Computed values

AsTe [I4/mmm] was studied in r²SCAN+rVV10, where its volume equals 26.9 Å³ per atom.

LaMg11Zn [C2/m] was studied in r²SCAN, where its mean Bader charge (La) equals 1.09 e and its mean Bader charge (Zn) equals -4.63 e.

C32H36Cl2N4O4Ru [P-1] was studied in r²SCAN+rVV10, where its volume equals 9.3 Å³ per atom.

Within r²SCAN, Ho4RhIn [F-43m] is found to have a colour CIELAB (L*) of 75, a colour CIELAB (a*) of -1, a colour CIELAB (b*) of -7 and a colour CIELAB (C*) of 7.

Within r²SCAN+rVV10, C7H13IO5 [C2] is found to have a nearest neighbours (H–O) of 0.97 Å, a nearest neighbours (C–H) of 1.08 Å, a nearest neighbours (C–C) of 1.33 Å, a nearest neighbours (C–O) of 1.41 Å and a nearest neighbours (C–I) of 2.12 Å.

Bi2S2ICl [Pmm2] was studied in HSE, where its calculated band gap equals 1.82 eV.

Ti4CuGa3 [P4/mmm] was studied in r²SCAN, where its magnetic moment equals 0.00 μB per atom.

KLiIBr [P3m1] was studied in r²SCAN shifted to the HSE06 gap + SOC, where its onset of direct absorption at 1 per μm equals 5.20 eV, its calculated onset above band gap equals 0.05 eV, its onset of direct absorption at 10 per μm equals 6.01 eV, its direct absorption at 589 nm equals 0.00 per μm and its efficiency of an ideal solar cell 0.5 μm thick by direct absorption equals 0.0 %.